Simulation summary

wurtzite GaN (space group P63mc), Li–Be defect pair (Li_Ga–Be_i), charge +1, spin 1/2, about Cs symmetry, nucleus: Ga with 4 N at 1.93 to 1.95 Å, 1.95 Å from the atom with the most spin, mean of 2 alike by PBEsol on HSE06 geometries -> ⁶⁹Ga quadrupolar coupling constant C_Q 10.3 MHz, site spin magnetisation (Voronoi-cell integration) -0.002 electrons